Calculated properties

Q: What does r²SCAN with HSE06 band edges give for F$_{C}$ in β-SiC (at the chemical potential limit most favorable to the defect) (remark: further charges may be stable)?
A: The formation energy with Fermi level in mid gap is 3.83 eV.

Q: What does r²SCAN+U+rVV10 give for a (001)-oriented surface of MnSO$_3$·3H$_2$O (P2$_1$/c, no. 14) (outermost layer half a layer of H, subsurface half a layer of H and O)?
A: The moment within spheres of topmost atoms (Mn) is 4.18 μB.